Calculated properties

formula; symmetry; case; functional; remark; result
Ag2GeO3; No. 19; -; HSE; the crystal is unstable; reaction energy for O2 evolution 0.45 eV per molecule
FeCo2; No. 164; -; r²SCAN; -; atomic volume 11.2 A^3/atom
Cs3K7Au2; No. 65; -; r²SCAN; -; atomic volume 69.3 A^3/atom
ZrSnO4; No. 15; -; r2SCAN+rVV10; -; "mass per unit volume 6.66 g/cm³; E_coh 6.29 eV/atom"
cadmium thiogallate (CdGa2S4); -; -; r2SCAN+rVV10; -; formation energy -0.84 eV/atom
MnFe15P64; No. 5; -; r²SCAN; the magnetic order is undecided; "maximum local magnetic moment 1.10 Bohr magnetons; Js 0.01 T; energy advantage of parallel spin alignment over the best alternative arrangement 0.0 meV per magnetic atom"
UGe2; No. 65; -; r²SCAN; -; bulk modulus 81 GPa
Sr2PtGe; P21/m; -; r2SCAN+rVV10; -; "mass per unit volume 6.56 g/cm³; energy above the lowest-energy combination of other phases 25 meV atom⁻¹; E_coh 4.32 eV/atom; DOS(EF) 0.28 per eV per atom"
CdZn4Se5; No. 119; neutral V_Zn center; r2SCAN+rVV10; -; change in net magnetic moment per vacancy 0.00 Bohr magnetons
TiMoN2; Pmmn; -; r²SCAN; -; formation energy -1.19 eV/atom
tetragonal zircon BiVO4; I41/amd; -; G0W0@r2SCAN (with r2SCAN's spin-orbit coupling added); -; "calculated min. direct gap (G0W0, incl. SOC) 3.95 eV; calculated difference between the direct and fundamental band gaps (G0W0+SOC) 0.00 eV"
wurtzite-derived CdSnN2; -; -; r²SCAN; -; atomic volume 15.6 A^3/atom
Co4Be3Ge; P4/mmm; (110) surface, no spin; r2SCAN+rVV10; -; surface energy γ 3.20 J m⁻²
Mn3Ge5Br16; No. 12; -; r²SCAN; -; "mass per unit volume 4.18 g/cm³; energy above the lowest-energy combination of other phases 25 meV atom⁻¹; E_coh 2.91 eV/atom"
(110)-oriented NiV2O6 surface; No. 2; -; r²SCAN; -; "E_ads(H2O) on a metal or metalloid ion -1.32 eV; E_ads(CO) on a metal or metalloid ion -0.81 eV; ΔΔE_ads(CO − H2O) at a metal/metalloid ion site 0.51 eV"
ZrTaC2; R-3m; neutral C vacancy, C-rich; r²SCAN; -; formation enthalpy 1.03 eV
PbMg8Cd7O16; No. 2; -; r2SCANh; -; atomic volume 11.4 A^3/atom
Pt8Sb; No. 139; -; r²SCAN; -; atomic volume 15.8 A^3/atom
(CS2)(S12); No. 166; (11-23) face; r2SCAN+rVV10; -; surface energy γ 0.14 J m⁻²
HfGeO4; No. 88; -; HSE06, of the electrons alone, at long wavelengths; -; "birefringence magnitude 0.051; RI 2.029"
ScAlCO; No. 186; -; DD-r2SCANH; -; DD-r²SCANH Eg(min. direct) − Eg(fundamental) 1.27 eV
La11LuIn20O48; No. 22; -; HSE; -; formation energy -2.32 eV/atom
Y11TcF36; No. 1; -; r²SCAN; the magnetic order is undecided; "maximum local magnetic moment 2.49 Bohr magnetons; Js 0.08 T; energy advantage of parallel spin alignment over the best alternative arrangement 0.0 meV per magnetic atom"
In3PSe2S; No. 8; -; r2SCAN+rVV10; -; "mass per unit volume 5.68 g/cm³; E_coh 3.34 eV/atom; DOS(EF) 0.152 per eV per atom"